Computed values

the gas-phase ligand exchange WO2Cl2 + SiH2Cl2 → WH(O)2Cl + SiHCl3 by CCSD(T)//ωB97X-D3(BJ) (remark: not checked against measurements) -> enthalpy of reaction at 298 K 34.6 kJ/mol
protonolysis reaction TaH(CH3)3Cl(g) + H2(g) → TaH2(CH3)3(g) + HCl(g) by PW6B95-D3(BJ)//ωB97X-D3(BJ) (remark: the same calculation in ωB97M-V missed its lab check on transition metals' reaction enthalpies) -> enthalpy of reaction at 298 K 170.4 kJ/mol
protonolysis reaction GaF3(g) + PH3(g) → Ga(PH2)F2(g) + HF(g) by PBE0-D3(BJ)//ωB97X-D3(BJ) -> enthalpy of reaction at 298 K -0.3 kJ/mol
the gas-phase protolysis TaI5 + HN(CH3)2 → Ta(N(CH3)2)I4 + HI by r2SCAN-D4//ωB97X-D3(BJ) (remark: the same calculation in ωB97M-V missed its lab check on transition metals' reaction enthalpies) -> enthalpy of reaction at 298 K -11.3 kJ/mol
gas-phase reaction CoCp2 + SiCl(OSiH3)3 → CoCpCl + Si(OSiH3)3(cyclo[CHCHCHCHCH]), second reactant: a molecular model of a chloride; surface modeled: silica by PW6B95-D3(BJ)//ωB97X-D3(BJ) (remark: not checked against measurements) -> enthalpy of reaction at 298 K 73.1 kJ/mol
gas-phase ligand exchange InCl3 + Si(CH3)3(N(CH3)2) → In(N(CH3)2)Cl2 + SiCl(CH3)3 by r2SCAN-D4//ωB97X-D3(BJ) (remark: not checked against measurements) -> enthalpy of reaction at 298 K 28.2 kJ/mol
the gas-phase insertion VCl4 + SiF2 → V(SiClF2)Cl3 by PW6B95-D3(BJ)//ωB97X-D3(BJ) (remark: the same calculation in ωB97M-V missed its lab check on transition metals' reaction enthalpies) -> enthalpy of reaction at 298 K -116.4 kJ/mol
the gas-phase protolysis Mo((CH3)3CN)2Cl2 + CH3OH → Mo((CH3)3CN)2(CH3O)Cl + HCl by r2SCAN-D4//ωB97X-D3(BJ) (remark: the same calculation in ωB97M-V missed its lab check on transition metals' reaction enthalpies) -> enthalpy of reaction at 298 K 29.7 kJ/mol
gas-phase abstraction MoH2(EtCp)2 + CH3 → MoH2(cyclo[C(CHCH3)CHCHCHCH])(EtCp) + CH4 by PW6B95-D3(BJ)//ωB97X-D3(BJ) (remark: the same calculation in ωB97M-V missed its lab check on transition metals' reaction enthalpies) -> enthalpy of reaction at 298 K -76.5 kJ/mol
vapor-phase oxidative addition (OA) step Mo(C6H6)(CO)2 + CH4 → MoH(C6H6)(CH3)(CO)2 by PW6B95-D3(BJ)//ωB97X-D3(BJ) (remark: the same calculation in ωB97M-V missed its lab check on transition metals' reaction enthalpies; the path may end in a higher isomer of the product) -> enthalpy of reaction at 298 K 0.5 kJ/mol
gas-phase protolysis Pt(CH3)(NH2)2Cp + NH3 → Pt(NH2)3Cp + CH4 by r2SCAN-D4//ωB97X-D3(BJ) (remark: the same calculation in ωB97M-V missed its lab check on transition metals' reaction enthalpies; a ground state's spin is unsure) -> enthalpy of reaction at 298 K 25.9 kJ/mol
protonolysis reaction Al(CH3)(NH2)2(g) + NH3(g) → Al(NH2)3(g) + CH4(g) by ωB97M-V//ωB97X-D3(BJ) -> enthalpy of reaction at 298 K -81.7 kJ/mol, Gibbs free energy of the products relative to the reactants at 100 °C and 1 bar -73.7 kJ/mol, Gibbs free energy of the products relative to the reactants at 200 °C and 1 bar -71.7 kJ/mol, Gibbs free energy of the products relative to the reactants at 300 °C and 1 bar -69.7 kJ/mol, Gibbs free energy of the products relative to the reactants at 400 °C and 1 bar -67.7 kJ/mol
the gas-phase insertion ZrF4 + SiF2 → Zr(SiF3)F3 by CCSD(T)//ωB97X-D3(BJ) (remark: the same calculation in ωB97M-V missed its lab check on transition metals' reaction enthalpies; a species has a lower isomer) -> enthalpy of reaction at 298 K -53.5 kJ/mol
vapor-phase oxidative addition (OA) step Ru(CH2CHCH2)2 + H2O → RuH(CH2CHCH2)2(OH) by r2SCAN-D4//ωB97X-D3(BJ) (remark: the same calculation in ωB97M-V missed its lab check on transition metals' reaction enthalpies) -> enthalpy of reaction at 298 K -65.9 kJ/mol
gas-phase protolysis Ni(CH2CHCH2)Cp + CH3SH → Ni(CH2CHCH2)(CH3S) + CpH by CCSD(T)//ωB97X-D3(BJ) (remark: the same calculation in ωB97M-V missed its lab check on transition metals' reaction enthalpies; a large T1 diagnostic) -> enthalpy of reaction at 298 K 99.2 kJ/mol
the gas-phase addition WO2Cl2 + SiH3N(CH3)2 → WO(N(CH3)2)(SiH3O)Cl2 by CCSD(T)//ωB97X-D3(BJ) (remark: not checked against measurements) -> enthalpy of reaction at 298 K -110.6 kJ/mol
silyl-transfer reaction RhCl(PF3)2 + SiH2Cl2 → Rh(SiHCl2)(PF3)2 + HCl in the gas phase by PW6B95-D3(BJ)//ωB97X-D3(BJ) (remark: not checked against measurements; an atom bridges the metal and another atom in the product) -> enthalpy of reaction at 298 K -0.7 kJ/mol
the gas-phase silylation Sc(N(CH3)2)3 + Si2H6 → Sc(N(CH3)2)2(SiH3) + SiH3N(CH3)2 by PW6B95-D3(BJ)//ωB97X-D3(BJ) (remark: not checked against measurements) -> enthalpy of reaction at 298 K 42.6 kJ/mol
vapor-phase oxidative addition (OA) step RhCl3 + GeH4 → RhH(GeH3)Cl3 by PW6B95-D3(BJ)//ωB97X-D3(BJ) (remark: the same calculation in ωB97M-V missed its lab check on transition metals' reaction enthalpies; a ground state's spin is unsure; a species has a lower, rearranged form) -> enthalpy of reaction at 298 K -83.9 kJ/mol
protonolysis reaction Si(CH3)3(NH2)(g) + NH3(g) → Si(CH3)2(NH2)2(g) + CH4(g) by r2SCAN-D4//ωB97X-D3(BJ) -> enthalpy of reaction at 298 K -68.3 kJ/mol
gas-phase reaction CoCp(CO) + Si(OH)3(Si(OH)3) → Co(Si(OH)3)2Cp(CO), second reactant: a molecular model of an oxygen vacancy, which is an Si-Si bond; surface modeled: silica by PBE0-D3(BJ)//ωB97X-D3(BJ) (remark: not checked against measurements) -> enthalpy of reaction at 298 K -155.2 kJ/mol
vapor-phase oxidative addition (OA) step Pt(CH2CHCH2)2 + H2O → PtH(CH2CHCH2)2(OH) by PBE0-D3(BJ)//ωB97X-D3(BJ) (remark: the same calculation in ωB97M-V missed its lab check on transition metals' reaction enthalpies; the path may end in a higher isomer of the product) -> enthalpy of reaction at 298 K 121.3 kJ/mol
exchange reaction Si(CH3)2(OCH3)2(g) + Al(CH3)3(g) → Si(CH3)3(OCH3)(g) + Al(CH3O)(CH3)2(g) by ωB97M-V//ωB97X-D3(BJ) (remark: not checked against measurements) -> enthalpy of reaction at 298 K -25.4 kJ/mol, Gibbs free energy of the products relative to the reactants at 100 °C and 1 bar -28.2 kJ/mol, Gibbs free energy of the products relative to the reactants at 200 °C and 1 bar -29.4 kJ/mol, Gibbs free energy of the products relative to the reactants at 300 °C and 1 bar -30.7 kJ/mol, Gibbs free energy of the products relative to the reactants at 400 °C and 1 bar -32.1 kJ/mol
SiH2I2 + SiCl3 → SiH2I + SiCl3I (abstraction, gas phase) by PW6B95-D3(BJ)//ωB97X-D3(BJ) -> enthalpy of reaction at 298 K 1.2 kJ/mol
gas-phase abstraction Ti(CH3)2Cp2 + CH3 → Ti(CH2)(CH3)Cp2 + CH4 by PBE0-D3(BJ)//ωB97X-D3(BJ) (remark: the same calculation in ωB97M-V missed its lab check on transition metals' reaction enthalpies) -> enthalpy of reaction at 298 K -36.2 kJ/mol
gas-phase ligand exchange MoO2(acac)2 + SiH2Cl2 → MoO2(acac)Cl + SiH2ClOC(CH3)(CHC(CH3)(O)), acac: acetylacetonate by ωB97M-V//ωB97X-D3(BJ) (remark: not checked against measurements) -> enthalpy of reaction at 298 K 29.6 kJ/mol, Gibbs free energy of the products relative to the reactants at 100 °C and 1 bar 18.9 kJ/mol, Gibbs free energy of the products relative to the reactants at 200 °C and 1 bar 16.1 kJ/mol, Gibbs free energy of the products relative to the reactants at 300 °C and 1 bar 13.2 kJ/mol, Gibbs free energy of the products relative to the reactants at 400 °C and 1 bar 10.4 kJ/mol
protonolysis reaction GeCl2(NH2)2(g) + NH3(g) → GeCl(NH2)3(g) + HCl(g) by r2SCAN-D4//ωB97X-D3(BJ) -> enthalpy of reaction at 298 K 58.4 kJ/mol
protonolysis reaction GeCl4(g) + PH3(g) → GeCl3PH2(g) + HCl(g) by CCSD(T)//ωB97X-D3(BJ) -> enthalpy of reaction at 298 K 25.6 kJ/mol
exchange reaction Hf(CH3)3Cl(g) + Al(CH3)3(g) → Hf(CH3)4(g) + Al(CH3)2Cl(g) by CCSD(T)//ωB97X-D3(BJ) (remark: not checked against measurements) -> enthalpy of reaction at 298 K 43.3 kJ/mol
exchange reaction SiHCl3(g) + Ga(CH3)3(g) → SiCl3CH3(g) + GaH(CH3)2(g) by CCSD(T)//ωB97X-D3(BJ) (remark: not checked against measurements) -> enthalpy of reaction at 298 K -24.7 kJ/mol
gas-phase protolysis MgCp2 + HI → MgCpI + CpH by PW6B95-D3(BJ)//ωB97X-D3(BJ) -> enthalpy of reaction at 298 K -45.7 kJ/mol
the gas-phase protolysis TiHF3 + H2 → TiH2F2 + HF by r2SCAN-D4//ωB97X-D3(BJ) (remark: the same calculation in ωB97M-V missed its lab check on transition metals' reaction enthalpies) -> enthalpy of reaction at 298 K 224.5 kJ/mol